DFT results

formula  symmetry  system  theory  remark  result
H_i in a-In-Ga-Zn-O (In:Ga:Zn = 10:1:1)  -  177-atom cell, configuration 4  r²SCAN  a learned potential made the glass; not checked against measurements  mean relative energy of all O-site configurations vs. the lowest-energy structure found, charge +1 0.91 eV; standard deviation of the energy over all O sites, charge +1 0.36 eV
MoAl5  R-3c  Vac_{Al} center, Wyckoff mult. 12, site symm. 3.  RPBE + dilute-defect thermodynamics with r2SCAN vibrations  the same calculation in r2SCAN missed its lab check on diffusion in compounds  log10 ceq (per lattice site) at 400 °C, stoichiometric composition -6.9; base-10 logarithm of the equilibrium number of defects per lattice site at 400 °C in off-stoichiometric material with 0.2 at.% excess aluminum -7.5; base-10 logarithm of the equilibrium number of defects per lattice site at 400 °C in off-stoichiometric material with 0.2 at.% excess molybdenum -4.9